When the H-transfer step from adsorbed CCOH to the Ru(10-11) surface, CCOH* → CCO* + H* is calculated with harmonic transition-state theory on RPBE//rev-vdW-DF2, the log10 k<sub>f</sub>(200 °C) in s⁻¹ is 2.8, the log10 k<sub>f</sub>(300 °C) in s⁻¹ is 4.6, the log10 k<sub>f</sub>(400 °C) in s⁻¹ is 5.9 and the base-10 logarithm of the per-site reverse rate constant in s⁻¹ at 300 °C and unit coverages is -3.4.